r2SCAN meta-GGA predicts that SiC in F-43m (in shear on (001) along [110], other stresses relaxed) has an interatomic distance of the most elongated Si-C neighbor pair at 0% applied shear strain of 1.886 Å, an interatomic distance of the most elongated Si-C neighbor pair at 1.4% applied shear strain of 1.894 Å, an interatomic distance of the most elongated Si-C neighbor pair at 3.5% applied shear strain of 1.907 Å, an interatomic distance of the most elongated Si-C neighbor pair at 7% applied shear strain of 1.930 Å, an interatomic distance of the most elongated Si-C neighbor pair at 10.5% applied shear strain of 1.956 Å and an interatomic distance of the most elongated Si-C neighbor pair at 14% applied shear strain of 1.985 Å.